DFT results

Task: estimate the r²SCAN + one-dimensional multiphonon theory with HSE06 coupling result for substitutional cobalt on the silicon site in 3C-SiC (net spin moment: 0 μB for charge +1, 1 μB for charge 0) (remark: such values missed their lab check badly, and real capture can be far faster).
Answer: direct multiphonon capture cross-section at 300 K (hole capture at charge 0) 7.8e-18 cm²